Calculated properties

With LAK on r2SCAN geometries, we obtain for an O atom (bonded to 2 In and 1 Ga; 3.24 Å from the defect) at an O vacancy holding one H (charge -1; as H on metal; the missing O was bonded to 2 In and 1 Zn; nearest metals In at 2.1 Å, In at 2.1 Å, Zn at 2.2 Å, Zn at 2.7 Å and Zn at 3.6 Å) in low-density amorphous InGaZnO4 (4.75 g/cm³) (remark: such values missed their lab check; a learned potential made the glass; metals trap two of the electrons, and in HSE06 such forms are almost never as stable as charge +1) a ¹⁷O quadrupole coupling C_Q (eQV_zz/h) of 5.55 MHz.